Simulation summary

compound, space group, system, method, result
HfZr2S6, "C2/m, No. 12", -, PET-OMat-S+D3(BJ) (machine-learned potential), E_form -1.6 eV atom⁻¹
MgGa2Se2Te2, "C2, No. 5", -, DFT (PBEsol), volume per atom 28 Å3/atom
AlB, "R3m, No. 160", -, HSE06 hybrid DFT, volume per atom 11 Å3/atom
Ba2Cu2CoO2S2, "I4/mmm, No. 139", under 3 GPa pressure, DFT (PBEsol), magnetic moment 0.2 μB/atom